Computed values

Mg3CdTe4 in P-43m, interstitial C, an ordered alloy by DD-RSH-CAM (remark: a lower state may be missing; this method missed its lab check on levels) → 0–0 transition energy for electron capture starting from charge state +1 2.12 eV, reorganisation energy λ for electron capture by a centre of charge +1 1.80 eV
tetragonal AlInP2 in P-4m2, As at an interstitial site (As_i) by DD-RSH-CAM (remark: a lower state may be missing; this method missed its lab check on levels) → ZPL energy for hole capture by the 0 charge state 1.23 eV, Franck–Condon shift for hole capture at charge 0 0.92 eV
cubic Al3InP4 in P-43m, Pb on the In site (PbIn), chemically ordered alloy by DD-RSH-CAM (remark: a lower state may be missing; this method missed its lab check on levels) → ZPL energy for hole capture by the 0 charge state 1.96 eV, Franck–Condon shift for hole capture at charge 0 0.23 eV, average phonon energy for hole capture in charge state 0 41 meV, lower limit on the Huang–Rhys factor for hole capture by a center of charge 0 5.6, classical nonradiative hole-trapping barrier (defect charge 0 before capture) 3.28 eV, emission maximum assuming radiative hole capture by a center of charge 0 1.73 eV
ZrHfO4 in P2_1, Ca on the Zr site (CaZr), chemically ordered alloy by r2SCAN with HSE06 band edges + a polaron self-interaction correction (remark: a charge may not be stable) → 0–0 transition energy for electron capture starting from charge state -1 4.66 eV, reorganisation energy λ for electron capture by a centre of charge -1 1.11 eV, ⟨ħω⟩ (e⁻ capture, initial q = -1) 54 meV, HR factor S, lower limit (e⁻ capture, charge state -1) 20.5, classical energy barrier to non-radiative electron capture by the defect in charge state -1 2.84 eV, luminescence band width at 300 K for capture of an electron by the defect with charge -1 0.65 eV
zinc-blende CdTe, Ta on the Cd site (TaCd) by DFT-HSE06 → 0–0 transition energy for electron capture starting from charge state +2 1.17 eV, reorganisation energy λ for electron capture by a centre of charge +2 0.21 eV, ⟨ħω⟩ (e⁻ capture, initial q = +2) 16 meV, HR factor S, lower limit (e⁻ capture, charge state +2) 13.0, classical energy barrier to non-radiative electron capture by the defect in charge state +2 1.10 eV, PL peak position for radiative electron capture by the +2 charge state 0.96 eV
ferroelectric TaLiO3, Be on the Ta site (BeTa) by r2SCAN with HSE06 band edges (remark: a charge may not be stable) → 0–0 transition energy for electron capture starting from charge state +1 3.48 eV
1T-HfS2 in P-3m1, Ag on Hf's site by DD-RSH-CAM (remark: a lower state may be missing) → 0–0 transition energy for electron capture starting from charge state -1 1.16 eV, reorganisation energy λ for electron capture by a centre of charge -1 0.49 eV, ⟨ħω⟩ (e⁻ capture, initial q = -1) 28 meV, HR factor S, lower limit (e⁻ capture, charge state -1) 17.3, classical energy barrier to non-radiative electron capture by the defect in charge state -1 0.22 eV, PL peak position for radiative electron capture by the -1 charge state 0.66 eV
cubic Al3InAs4 in P-43m, Ar at an interstitial site (Ar_i), chemically ordered alloy by r2SCAN with HSE06 band edges (remark: the carriers may be the host's own; a lower state may be missing) → 0–0 transition energy for electron capture starting from charge state +2 1.64 eV, reorganisation energy λ for electron capture by a centre of charge +2 0.84 eV, ⟨ħω⟩ (e⁻ capture, initial q = +2) 18 meV, HR factor S, lower limit (e⁻ capture, charge state +2) 47.9, classical energy barrier to non-radiative electron capture by the defect in charge state +2 0.19 eV, luminescence band width at 300 K for capture of an electron by the defect with charge +2 0.50 eV
Al7BN8 in Cm, Au on B's site, an ordered alloy by DD-RSH-CAM → 0–0 transition energy for electron capture starting from charge state -1 3.12 eV, reorganisation energy λ for electron capture by a centre of charge -1 0.71 eV, ⟨ħω⟩ (e⁻ capture, initial q = -1) 76 meV, HR factor S, lower limit (e⁻ capture, charge state -1) 9.4, classical energy barrier to non-radiative electron capture by the defect in charge state -1 2.05 eV, PL peak position for radiative electron capture by the -1 charge state 2.41 eV
monoclinic Al3YN4 in Cm, Be on the Y site (BeY), chemically ordered alloy by r2SCAN with HSE06 band edges (remark: a charge may not be stable; this method missed its lab check on levels) → 0–0 transition energy for electron capture starting from charge state 0 2.13 eV, reorganisation energy λ for electron capture by a centre of charge 0 0.90 eV, ⟨ħω⟩ (e⁻ capture, initial q = 0) 72 meV, HR factor S, lower limit (e⁻ capture, charge state 0) 12.5, classical energy barrier to non-radiative electron capture by the defect in charge state 0 0.42 eV, luminescence band width at 300 K for capture of an electron by the defect with charge 0 0.64 eV
triclinic Ge4SeS3 in P-1, Si at an interstitial site (Si_i), chemically ordered alloy by r2SCAN+rVV10 with HSE06 band edges (remark: a lower state may be missing) → ZPL energy for hole capture by the +1 charge state 0.87 eV, Franck–Condon shift for hole capture at charge +1 0.42 eV, average phonon energy for hole capture in charge state +1 21 meV, lower limit on the Huang–Rhys factor for hole capture by a center of charge +1 20.0, classical nonradiative hole-trapping barrier (defect charge +1 before capture) 0.13 eV, 300 K emission peak width (FWHM) for capture of a VBM hole by the +1 charge state 0.35 eV
tetragonal ZrSiO4 in I4_1/amd, Cu on the Zr site (CuZr) by DFT-HSE06 (remark: this method missed its lab check on levels) → ZPL energy for hole capture by the -3 charge state 4.95 eV, Franck–Condon shift for hole capture at charge -3 1.01 eV, average phonon energy for hole capture in charge state -3 78 meV, lower limit on the Huang–Rhys factor for hole capture by a center of charge -3 12.9, classical nonradiative hole-trapping barrier (defect charge -3 before capture) 3.86 eV, emission maximum assuming radiative hole capture by a center of charge -3 3.94 eV
GaAl3P4 in P-43m, Rh on Ga's site, an ordered alloy by DD-RSH-CAM → 0–0 transition energy for electron capture starting from charge state 0 1.32 eV, reorganisation energy λ for electron capture by a centre of charge 0 0.28 eV, ⟨ħω⟩ (e⁻ capture, initial q = 0) 37 meV, HR factor S, lower limit (e⁻ capture, charge state 0) 7.5, classical energy barrier to non-radiative electron capture by the defect in charge state 0 0.97 eV, PL peak position for radiative electron capture by the 0 charge state 1.04 eV
monoclinic Al7ScN8 in Cm, Sr on the Sc site (SrSc), chemically ordered alloy by DD-RSH-CAM (remark: this method missed its lab check on levels) → 0–0 transition energy for electron capture starting from charge state 0 3.74 eV, reorganisation energy λ for electron capture by a centre of charge 0 0.93 eV, ⟨ħω⟩ (e⁻ capture, initial q = 0) 73 meV, HR factor S, lower limit (e⁻ capture, charge state 0) 12.7, classical energy barrier to non-radiative electron capture by the defect in charge state 0 2.13 eV, PL peak position for radiative electron capture by the 0 charge state 2.81 eV
α-AlF3 in R-3c, Br on F's site by DFT-HSE06 → 0–0 transition energy for electron capture starting from charge state +1 7.27 eV, reorganisation energy λ for electron capture by a centre of charge +1 1.74 eV, ⟨ħω⟩ (e⁻ capture, initial q = +1) 62 meV, HR factor S, lower limit (e⁻ capture, charge state +1) 28.0, classical energy barrier to non-radiative electron capture by the defect in charge state +1 4.38 eV, PL peak position for radiative electron capture by the +1 charge state 5.53 eV
Al2SbAs in P-4m2, Ge on Sb's site, an ordered alloy by DFT-HSE06 (remark: not converged with the cell's size; not checked against measurements) → 0–0 transition energy for electron capture starting from charge state 0 1.12 eV, reorganisation energy λ for electron capture by a centre of charge 0 0.26 eV, ⟨ħω⟩ (e⁻ capture, initial q = 0) 37 meV, HR factor S, lower limit (e⁻ capture, charge state 0) 7.2, classical energy barrier to non-radiative electron capture by the defect in charge state 0 0.69 eV, PL peak position for radiative electron capture by the 0 charge state 0.85 eV